PET-OMat-S (machine-learned potential) gives BaPtAl2 (space group #63) a K0 of 55 GPa. SevenNet-0 (machine-learned potential) predicts that Mg2Ge2SbPAs2 (space group #1) has a K0 of 46 GPa. MACE-MPA-0 (machine-learned potential) predicts that HfNbCS (space group #156) has a K0 of 185 GPa. PBEsol predicts that TiRuPtAl (space group #119) has a K0 of 224 GPa.